First-principles data

compound	space group	theory	result
orthorhombic BaCuF₄	Cmc2₁, no. 36	r²SCAN	mean Bader basin volume (Ba) 23.0 Å³; mean Bader basin volume (Cu) 8.8 Å³; mean Bader basin volume (F) 13.6 Å³
orthorhombic Co₂YZn₁₀	Fmmm, no. 69	r²SCAN	bulk modulus 106 GPa